| Crystal | Space group | Case | Theory | Remark | Surface energy σ [J/m2] |
|---|---|---|---|---|---|
| Ba-Au-In compound Ba8AuIn2 | C2/m, no. 12 | (001) facet, film 7.6 angstroms in thickness | HSE06 hybrid DFT | doubtful: it includes the strain energy of another functional's geometry | 0.46 |
| Mg-Pt-Sn compound Mg2PtSn | P4/mmm, no. 123 | (110) facet, film 6.6 angstroms in thickness | HSE06 hybrid DFT | doubtful: it includes the strain energy of another functional's geometry | 0.88 |
| NiTeO4 | Imma | (110) surface, 8.5 Å film | DFT (PBEsol) | not the ground state; doubtful: the cell isn't fully relaxed | 0.31 |
| Ir-Co-Ni compound IrCo4Ni2 | R3m, no. 160 | (11-20) facet, film 3.8 angstroms in thickness | DFT (PBEsol) | - | 2.78 |
| calcium titanium nitride (CaTi2N3) | Immm, no. 71 | (100) facet, film 9.9 angstroms in thickness | PET-MAD-S 1.6 (machine-learned potential) | - | 1.74 |
| iron aluminum silicide (Fe6AlSi5) | Immm, no. 71 | (001) facet, film 5.8 angstroms in thickness | DFT (PBEsol) | - | 2.35 |
| Ni-Au-Sn compound NiAu4Sn10 | R-3m, no. 166 | (10-11) facet, film 7.9 angstroms in thickness | r2SCAN meta-GGA | - | 0.48 |
| BeZn3SeTe3(010) surface | Cm, no. 8 | film 8.3 angstroms in thickness | PBEsol+D3(BJ) | doubtful: it includes the strain energy of another functional's geometry | 0.62 |
| Ba-Au-Ga-Al compound BaAu2GaAl | I-4m2, no. 119 | (100) facet, film 6.7 angstroms in thickness | r2SCAN meta-GGA | - | 0.84 |
| V-Cr compound VCr | Fd-3m, no. 227 | (111) facet, film 16.6 angstroms in thickness | r2SCAN meta-GGA | - | 3.43 |
| palladium nickel boride (PdNi2B) | Cmcm, no. 63 | (010) facet, film 8.3 angstroms in thickness | HSE06 hybrid DFT | doubtful: it includes the strain energy of another functional's geometry | 1.73 |
| LaAgOSe | P4/nmm | (100) surface, 10.2 Å film | DFT-LDA | doubtful: it includes the strain energy of another functional's geometry | 0.97 |
| Hf2RuZn | P4/mmm | (110) surface, 13.6 Å film | rMS-RPBEl | doubtful: it includes the strain energy of another functional's geometry | 1.85 |
| Ir3Si2 | P-3m1 | (11-20) surface, 6.0 Å film | DFT-LDA | doubtful: it includes the strain energy of another functional's geometry | 2.77 |
| Mg-Zr-Pd-Cu compound MgZrPdCu | F-43m, no. 216 | (110) facet, film 13.6 angstroms in thickness | optB88-vdW | doubtful: it includes the strain energy of another functional's geometry | 1.48 |
| cesium palladium bromide (CsPdBr3) | C2/m, no. 12 | (010) facet, film 5.4 angstroms in thickness | DFT (PBEsol) | - | 0.05 |
| Sc-Hf-Pd compound Sc3HfPd4 | R-3m, no. 166 | (11-20) facet, film 9.3 angstroms in thickness | SevenNet-0 (machine-learned potential) | - | 0.99 |
| manganese gallium boride (MnGaB) | Cmmm, no. 65 | (110) facet, film 8.3 angstroms in thickness | DFT (PBEsol) | - | 2.28 |
| Hg4ZnSe4Te | Imm2 | (100) surface, 8.6 Å film | PET-OMAD-S (machine-learned potential) | - | 0.18 |
| Sc-Ru-Au compound Sc5Ru4Au | P4/mmm, no. 123 | (110) facet, film 9.1 angstroms in thickness | r2SCAN+SOC | doubtful: it includes the strain energy of another functional's geometry | 1.93 |
| calcium rhodium nickel silicide (CaRhNiSi2) | I-4m2, no. 119 | (100) facet, film 5.9 angstroms in thickness | DFT-LDA | doubtful: it includes the strain energy of another functional's geometry | 1.72 |
| Ca-Y-Pd-Al compound CaYPd4Al2 | P-6m2, no. 187 | (11-20) facet, film 4.3 angstroms in thickness | r2SCAN+D3(BJ) | - | 1.50 |
| lanthanum lutetium oxide (LaLuO3) | P63/mmc, no. 194 | (11-20) facet, film 3.8 angstroms in thickness | SevenNet-l3i5 (machine-learned potential) | - | 0.87 |
| titanium cobalt nickel silicide (Ti2CoNiSi2) | Pmc21, no. 26 | (010) facet, film 6.9 angstroms in thickness | r2SCAN+rVV10 | - | 2.97 |
| Ba-Ag-Zn compound Ba5AgZn4 | P4/mmm, no. 123 | (110) facet, film 11.3 angstroms in thickness | HSE06 hybrid DFT | doubtful: it includes the strain energy of another functional's geometry | 0.42 |
| MgPbSSe(11-20) surface | P-6m2, no. 187 | film 6.0 angstroms in thickness | DFT-LDA | doubtful: it includes the strain energy of another functional's geometry | 0.77 |
| Ti-Nb-Al compound Ti5NbAl6 | Immm, no. 71 | (001) facet, film 11.9 angstroms in thickness | rev-vdW-DF2 | doubtful: it includes the strain energy of another functional's geometry | 1.81 |
| L12 Co3Pd(111) surface | - | film 6.2 angstroms in thickness | EAM (force field) | - | 1.78 |
| Sc-Rh-Ga compound Sc2Rh3Ga | P-3m1, no. 164 | (10-10) facet, film 3.8 angstroms in thickness | PET-OMat-S (machine-learned potential) | - | 1.73 |
| calcium copper indium silicide (Ca3CuIn3Si2) | P-62m, no. 189 | (10-10) facet, film 18.7 angstroms in thickness | r2SCAN+D3(BJ) | doubtful: it includes the strain energy of another functional's geometry | 1.11 |
| scandium oxide (Sc4O5) | I4/m, no. 87 | (001) facet, film 6.5 angstroms in thickness | MACE-MPA-0 (machine-learned potential) | - | 0.53 |
| Si2GeN4(010) surface | P21/m, no. 11 | film 4.4 angstroms in thickness | rSCAN | doubtful: it includes the strain energy of another functional's geometry | 2.89 |